First-principles data

Formula, Symmetry, Case, Theory, Result
Cd2Ru3O8, #12, -, r²SCAN, formation energy -1.15 eV/atom
Pd2MnSn, Fm-3m, (110) surface, "learned potential, on a structure that it relaxed and DFT didn't", "adsorption energy of H by a learned potential, on a structure that it relaxed and DFT didn't -0.30 eV"
potassium octafluororhenate(VI), #62, -, HSE, computed least direct gap 4.17 eV; computed band gap with spin-orbit coupling 3.18 eV
AgAlTeSe, #24, -, r2SCAN+rVV10, magnetic moment 0.00 μB/atom
Ga4SnSb2Te, #121, -, HSE, computed least direct gap 0.68 eV; computed band gap with spin-orbit coupling 0.46 eV
MnAl2Si, P42nm, "(110) surface, no spin", r²SCAN, surface energy 1.97 J/m2
WMoB, #69, -, r²SCAN, density 13.13 g/cm³; energy above competing phases 50 meV/atom; states at Fermi level 0.61 per eV per atom
barium nickel tungstate(111) surface, #225, -, r2SCAN+U, adsorption energy of CO on a metal or metalloid ion -0.57 eV